| Crystal | System | Method | Remark | Largest free energy barrier at 25 °C measured from the reactants or any preceding minimum [kJ/mol] | log₁₀(k_TST/s⁻¹) per bond (25 °C, [preassociated etchant] = 1 M) |
|---|---|---|---|---|---|
| the aqueous oxidation of the Si-H bond of Si(SiH3)2(OH)-H (a cluster model of silicon) by H2SO5 | 3 further explicit waters, etchant at 1 mol/L, its parts already together, multistep oxidation | LC-ωPBE-D3(BJ)/SMD//B3LYP-D4 | this method missed its lab check | 132.4 | -10.4 |